Crystal; Symmetry; Case; Theory; Remark; Result; expt.
Fe6Ga2C; P4/mmm; -1.2% biaxial strain in the (100) plane; DFT (PBEsol); -; "density of states within about 0.2 eV of the Fermi level 0.757 states/eV per atom; spin polarisation near the Fermi level -59.82 %; largest spin moment on one atom 2.197 μB; mean in-plane stress, positive in tension -5.070 GPa"; -
PbTiO2S; P4/mmm; -; MS2; -; volume 15.3 Å³ per atom; -
Ti2AlCu; P4/mmm; -; EAM (force field); without LO-TO splitting; top optical phonon 286 cm⁻¹; -
Hf3ZrSe7Te; -; two-dimensional (2D) nanosheet, isotropic in-plane strain of +1.2%; DFT (PBEsol); -; ionization potential 5.12 eV; -
MgCd2S3; P3m1; -; DFT (PBEsol); -; "density 3.977 g/cm³; mean distance to the nearest neighbour 2.484 Å; lattice constant a 4.086 Å; lattice constant c 9.974 Å; mean distance from the Cd site to its 4 nearest neighbours 2.519 Å"; -
Pb6O; P-31c; -; MACE-MPA-0 (machine-learned potential); -; volume 27.8 Å³ per atom; -
W2Fe4ZnSn; R-3m; no spin; DFT (PBE); doubtful; density of states within about 0.4 eV of the Fermi level 0.966 states/eV per atom; -
CsPbI3 (cesium lead iodide); Pm-3m; in the unit cell of CsPbBr3; DFT (PBEsol); -; mean electron mass 0.07 electron masses; -
Cs3CoBr5; I4/mcm; magnetic moments reversed on every other (101) plane; rSCAN; -; net moment 0.00 μB per atom; -
Cd2ZnSeTe2; Imm2; (100) plane strained biaxially by +3%, remaining dimensions unchanged; DFT-LDA; -; "energy relative to the unstrained cell 18.38 meV/atom; mean in-plane stress, positive in tension 3.129 GPa"; -
NiAl7; Cmmm; uniaxial [100] strain of -3%; EAM (force field); -; volume 15.2 Å³ per atom; -
titanium dioxide-II; -; +1.6% [001] uniaxial strain, lateral dimensions fixed; PW91; -; calculated smallest direct gap 2.541 eV; unstrained TiO2 (anatase, I41/amd): smallest direct gap 3.5 eV
GaAl2PAs2; P3m1; -; DFT (PBEsol); -; "lattice constant a 3.964 Å; lattice constant c 9.698 Å; density 3.832 g/cm³; mean distance to the nearest neighbour 2.411 Å; shortest distance from Al to its first shell of neighbours 2.375 Å; longest distance from Al to its first shell of neighbours 2.458 Å"; -
glaserite-type K3NaSe2O8; P-3m1; uniaxial [1-100] strain of +3%; DFT (PBEsol); -; mean electron mass 0.55 electron masses; -
SnIn2; Fm-3m; -; DFT (PBEsol); -; calculated band gap 0.00 eV; -
Sc2SeTe2; P-6m2; +1% biaxial strain in the (0001) plane; DFT (PBE); -; volume 31.4 Å³ per atom; -